Calculated properties

Ge3 Pb3 Si2 in Pmm2, No. 25 by optPBE-vdW -> volume 30.1 A^3/atom
Ca2 Li1 P1 Se1 in P4/mmm, No. 123 by GGA-PBEsol -> volume 25.5 A^3/atom